Computed values

formula	system	functional	lowest Wiberg bond order from Fe to the ligand's carboxyl O	highest Wiberg bond order from Fe to the ligand's carboxyl O	lowest Wiberg bond order from Fe to water	highest Wiberg bond order from Fe to water
aqueous [Fe(C₂H₃O₂)₃(H₂O)₃] complex	octahedral, sextet, ligand bound by 3 carboxyl O; ligand, in any protonation state: acetate	ωB97M-V/SMD//B3LYP-D4 with no outer waters	0.32	0.34	0.21	0.23